DFT results

Formula & Symmetry & Case & Method & Remark & Result \\
\hline
tetragonal Sr$_2$Cu$_2$CoO$_2$Se$_2$ & I4/mmm, No. 139 & - & r²SCAN+rVV10 & - & interband spacing to the next-higher band at the electron band edge 0.11 eV; minimum VB1–VB2 splitting over states near the VBM 0.00 eV; m$_h$* along the lightest direction 1.44 mₑ; maximum eigenvalue of the hole effective-mass tensor 4.96 mₑ; energy separation between the VBM and the opposite-spin valence band edge 0.00 eV; energy separation between the highest and second-highest valence bands at the VBM k-point 0.00 eV \\
monoclinic ZnSnBiAs & Cc, No. 9 & - & DFT-HSE06 & without spin-orbit coupling & calculated VBM–CBM gap 0.08 eV \\
triclinic In$_2$O(PO$_4$) & P$\bar{1}$, No. 2 & - & r²SCAN+rVV10 & - & D$_{calc}$ 5.72 g/cc; energy relative to the most stable decomposition products -21 meV per atom; atomization energy per atom 5.01 eV per atom \\
A15 V$_3$Pd & Pm$\bar{3}$n, No. 223 & (2 1 1) facet & DFT-r2SCAN & - & workfunction 4.02 eV \\